Simulation summary

| formula | system | functional | remark | result |
|---|---|---|---|---|
| interstitial-type Cl defect in an electrode/dielectric/electrode stack of Ru(0001) and amorphous Al2O3 | interface #1, 2.0 Å from the electrode's outermost atomic layer, 10.5×10¹³/cm² | HSE | one site in one model; run without spin; not checked against measurements | E_f at the electrode's EF (Cl2 molecule reference) -2.54 eV |
| nitrogen substituting for oxygen near the interface of amorphous Al2O3 on amorphous InGa3Zn2O8 | 2.5 Å into the a-InGa3Zn2O8 from interface 1 | r²SCAN | one site in one model; the glass itself may hold the carrier; includes a wider rearrangement of the stack; an unsure charge correction; the same calculation in HSE06 missed its lab check | +5/-1 trap level above the valence band edge of amorphous InGa3Zn2O8 1.27 eV |
| gaseous Cr(CH2tBu)4 (CH2tBu has SMILES CC(C)(C)[CH2-]) | from the crystal with space group Pbca, 8 formula units per primitive cell, an ordered model of a disordered crystal | rev-vdW-DF2 | - | dipole moment μ 0.00 D; average Cr–C bond length 1.995 Å |
| Si(001)/SiO2 interface | Si dangling bond (backed by three Si, a centre of the Pb family) near the interface, 0.9 Å into the Si from interface 1, total charge 0, reaction: Si-F + H2O → Si-OH + HF | HSE | one path at one site in one model; the products have a lower arrangement; not checked against measurements | reverse reaction barrier 0.83 eV |